Computed values

| compound | space group | functional | remark | energy above hull [meV/atom] | density [g/cm³] | lab value |
|---|---|---|---|---|---|---|
| alpha-Tm2Si2O7 | - | r2SCAN | 4f levels left out | 22 | 6.63 | Tm2Si2O7 (type C (monoclinic), C2/m): density = 5.91 g/cm³ (powder, X-ray density) |
| YCu2Br6 | C2/c | r²SCAN+U+rVV10 | - | 56 | 4.40 | - |